{"compound": "bare W(110) surface", "system": "surface W atom (bonded to 10 W, and to Cl of the adsorbate; level with the adsorbate-free surface's top heavy atom; one of 8 alike) beside reacted Si(nPr)Cl3 (split into C3H7Si (on W) and 3 × Cl (on W)), surface concentration Γ = 0.88 nm⁻²", "method": "PBEsol ΔSCF on r²SCAN+rVV10 geometries", "remark": "its lab check passed, but had no case like this; other products may be lower", "binding energy of the W 4f7/2 photoemission line (zero at the Fermi level, calibrated using one measured line) [eV]": 31.24, "XPS chemical shift of W 4f7/2 from the substrate component [eV]": -0.15}